Computed values

According to B3LYP-D4/C-PCM, the second transition state in the aqueous cleavage of the Si-O bond of Si(OSiH3)(OH)F-OSiH3 (a cluster model of SiO2) by HF2⁻ with NH4⁺ (3 further explicit waters, etchant at 1 mol/L, its parts already together, associative path; at this point: H transfer) (remark: the vibrations don't confirm a saddle) has a Si–O distance to the leaving group of 1.836 angstrom and a modulus of the imaginary frequency ωi of 7 cm^-1.

According to B3LYP-D4/C-PCM, the second saddle point along the reaction path for Si–O bond rupture by H3PO4 in water-solvated Si(OSiH3)(OH)2-OSiH3 (cluster model for SiO2) (2 further explicit waters, etchant at 1 mol/L, associative path; at this point: H transfer) has a Si–O distance to the leaving group of 1.826 angstrom and a modulus of the imaginary frequency ωi of 537 cm^-1.

According to ωB97X-D3(BJ), the transition state of the gas-phase ligand exchange Pt(acac)2 + SiH2Cl2 → PtH(acac) + SiHCl2OC(CH3)(CHC(CH3)(O)) (singlet path; acac: acetylacetonate) has a Si-O distance (forming bond) of 2.58 angstrom and a Mayer's bond order for the nascent silicon-oxygen bond of 0.11.

At the B3LYP-D4/C-PCM level, the third transition state in the aqueous cleavage of the Si-O bond of SiF3-OTi(OH)3 (a cluster model of a silicate of Ti) by OH⁻ (3 further explicit waters, etchant at 1 mol/L, associative path; at this point: H transfer) shows a Si–O distance to the leaving group of 1.772 angstrom and a modulus of the imaginary frequency ωi of 594 cm^-1.